First-principles data

Crystal  System  Theory  d(C–H) [Å]  d(C–O) [Å]  C-C bond distance [Å]  r(C_ads–Co_surf) [Å]  Perpendicular height above the outermost heavy atom of the adsorbate-free substrate [Å]
bare Co(0001)  C atom (bonded to H, O and C, and to Co of the surface) of intact adsorbed MeCHO, coverage 1.19 per nm²  r²SCAN+rVV10  1.09  1.37  1.49  1.99  2.1